Computed values

Formula; Case; Method; Quadrupolar coupling constant C_Q for nitrogen-14 [MHz]; N↑ − N↓ in the atom's Voronoi cell [electrons]
aluminum nitride; Zn dopant on an Al site paired with a Zn dopant on an Al site, charge -1, spin 1/2, about Cs symmetry, nucleus: N with 2 Al at 1.86 Å and 2 Zn at 2.03 to 2.10 Å, with the most spin; r2SCAN on HSE06 geometries; 4.67; 0.507